Simulation summary

At the r²SCAN level, a complex of scandium on the silicon site and vanadium on the silicon site in 4H-SiC (space group #186) (4H, Q = 0, Si–C bonds of 1.88–1.89 Å (4 bonds) at one Si site and 1.89–1.90 Å (4 bonds) at the other) shows an atoms-in-molecules (AIM) charge of one silicon atom 3.8 Å from the defect's center of 2.71 e, a mean Bader charge on 2 Si atoms at 4.0 Å from the defect centre of 2.73 e, an atoms-in-molecules (AIM) charge of one silicon atom 4.2 Å from the defect's center of 2.75 e and a mean Bader charge on 2 Si atoms at 4.4 Å from the defect centre of 2.74 e.

At the r²SCAN on r²SCAN+rVV10 geometries level, a surface Si atom (bonded to 3 N, and to C of the adsorbate; 0.2 Å below the adsorbate-free surface's top heavy atom) beside intact adsorbed Pt(MeCp)Me3 on pristine β-Si3N4(0001) (adsorbed at an areal density of 0.67/nm²) (remark: the surface is metastable, as it has a lower form; partly dissociated, with a bond stretched by over 18%; at best metastable, as a reacted form is lower) shows a Bader charge on Si in the ground state of 2.99 e and a Bader charge on Si in the core-hole state, including the charge of the hole of 2.64 e.

According to r²SCAN on r²SCAN+rVV10 geometries, a surface Si atom (bonded to Cl and Ge, and to 2 O of the adsorbate; 1.2 Å below the adsorbate-free surface's top heavy atom) beside reacted O3 (split into 2 × O (on Si) and O (on Ge and Si)) on Si0.5Ge0.5(100)-(2×1):Cl with one Cl per dimer atom (adsorbed at an areal density of 0.82/nm²) (remark: one random arrangement of the alloy; other products may be lower) has a Bader charge on Si in the ground state of 2.53 e and a Bader charge on Si in the core-hole state, including the charge of the hole of 2.19 e.